First-principles data

Task: estimate the r2SCAN with HSE06 band edges result for a MoAl5 contact to AlGaN2 (0001) (remark: this method failed its lab check).
Answer: electron barrier 1.01 eV and hole barrier 3.17 eV

Task: estimate the r2SCAN+rVV10 with HSE06 band edges result for a platinum (111)/thorium dioxide (111) stack.
Answer: electron barrier 3.28 eV

Q: What does r2SCAN with HSE06 band edges give for Ir on Si(110)?
A: The electron barrier is 0.62 eV and the hole barrier is 0.50 eV.
When Ir on Si is measured, the Schottky barrier for electrons is 0.92 eV ((001) face, laterally homogeneous, image-force corrected, I/V) and the Schottky barrier for holes is 0.25 eV ((001) face, laterally homogeneous, image-force corrected, I/V).

Q: What does r2SCAN+rVV10 with HSE06 band edges give for Im-3m W(110) on R-3m CdCN2(01-12) (remark: this method failed a lab check: a barrier's change between two metals on one substrate)?
A: The electron barrier is 0.92 eV and the hole barrier is 2.68 eV.

Q: What does r2SCAN with HSE06 band edges give for a Ru2Si contact to silicon (001), with Ga segregation (remark: this method failed its lab check)?
A: The electron barrier is 0.71 eV and the hole barrier is 0.41 eV.

Q: What does r2SCAN with HSE06 band edges give for a palladium antimonide contact to AlGaSb2 (001) (remark: this method failed its lab check)?
A: The electron barrier is 0.48 eV and the hole barrier is 0.37 eV.

Task: estimate the r2SCAN+rVV10 with HSE06 band edges result for Im-3m Nb(110) on I41/a ZrGeO4(001) (remark: this method failed a lab check: a barrier's change between two metals on one substrate).
Answer: electron barrier 1.27 eV and hole barrier 4.56 eV

Q: What does r2SCAN with HSE06 band edges give for a VCoSi contact to aluminum arsenide (001) (remark: this method failed its lab check)?
A: The electron barrier is 1.07 eV and the hole barrier is 0.92 eV.

Q: What does r2SCAN with HSE06 band edges give for an Au2Ga contact to SiGe (110) (remark: this method failed its lab check)?
A: The electron barrier is 0.89 eV and the hole barrier is 0.14 eV.

Q: What does r2SCAN+rVV10 with HSE06 band edges give for Pm-3m Ti3AlC(110) on P-3m1 SrMg2N2(10-11) (remark: this method failed a lab check: a barrier's change between two metals on one substrate)?
A: The electron barrier is 0.88 eV and the hole barrier is 2.07 eV.

Task: estimate the r2SCAN+rVV10 with HSE06 band edges result for a Cu3Al (021) (Pmmn) contact to indium monoselenide (0001) (P-6m2) (remark: this method failed a lab check: a barrier's change between two metals on one substrate).
Answer: electron barrier -0.09 eV and hole barrier 1.19 eV

Task: estimate the r2SCAN+rVV10 with HSE06 band edges result for P4/mbm Hf3Si2(100) on P63mc CdS(11-20) (remark: this method failed a lab check: a barrier's change between two metals on one substrate).
Answer: electron barrier -0.14 eV and hole barrier 2.33 eV

Task: estimate the r2SCAN with HSE06 band edges result for a RhGa contact to gallium nitride (0001) (remark: this method failed its lab check).
Answer: electron barrier 0.54 eV and hole barrier 2.62 eV

Q: What does r2SCAN+rVV10 with HSE06 band edges give for a sodium (110)/aluminum nitride (10−10) stack?
A: The electron barrier is 2.26 eV.

Task: estimate the r2SCAN+rVV10 with HSE06 band edges result for a cobalt disilicide (110) (Fm-3m) contact to manganese selenide (100) (Fm-3m) (remark: this method failed a lab check: a barrier's change between two metals on one substrate).
Answer: electron barrier 1.48 eV and hole barrier 0.72 eV

Q: What does r2SCAN+rVV10 with HSE06 band edges give for a hafnium nitride (100) (Fm-3m) contact to molybdenum diselenide (0001) (P63/mmc) (remark: this method failed a lab check: a barrier's change between two metals on one substrate)?
A: The electron barrier is 0.39 eV and the hole barrier is 1.01 eV.